DFT results

Compound & Symmetry & System & Theory & Remark & Result \\
\hline
GaAl4B3P8 & Cm & neutral P vacancy (site 5 of 6), 32-atom cell, from the pure elements & LDA & doubtful: it includes the strain energy of another functional's geometry & ΔE$_{f}$ 2.49 eV \\
rhombohedral ordered In$_{0.4}$Al$_{0.6}$P & R3m & (11$\bar{2}$0)-oriented surface, slab thickness = 8.0 Å & r²SCAN & - & E$_{vac}$ − E$_{VBM}$ 5.77 eV \\
rhombohedral ScY$_{3}$O$_{6}$ & R$\bar{3}$ & - & HLE16 & - & calculated largest E$_{g}$ near the Fermi energy 5.041 eV; calculated gap between the highest occupied and lowest unoccupied levels 5.041 eV \\
InGaF6 & P-31c & neutral F vacancy, 48-atom cell & HSE06 & - & calculated largest E$_{g}$ near the Fermi energy 5.729 eV; calculated gap between the highest occupied and lowest unoccupied levels 0.000 eV \\